Simulation summary

Compound, Space group, System, Theory, Remark, Result
Al4CuRh3, #123, -, SCAN, -, DOS within ~0.2 eV of EF 0.214 states/eV per atom
ordered In0.25Al0.75P0.75As0.25, #25, under 1.5 GPa, DFT-HSE06, -, computed energy gap 2.10 eV
SnCdCu2SSe3, #8, uniaxial strain ∥ [010]: +3%, DFT (LDA), without LO-TO splitting, highest phonon wavenumber at q = 0 (without LO–TO splitting) 308 cm-1
YSH, #187, -, TM, -, volume per atom 14.9 Å³ per atom